Within r2SCAN, a (1 0 3)-oriented SrAg2In5 surface (space group Immm) is found to have a work function of 3.9 eV. Within r2SCAN, MnInAlS4 (space group Pnma) is found to have a net magnetic moment of 0.0 μB/atom. Within r2SCAN+rVV10, CsAgCl4 (space group C2/c) is found to have a volume of 29 Å³/atom. Within HSE06, lithium tetrathioantimonate (space group Pmn21) is found to have a theoretical band gap of 3.4 eV.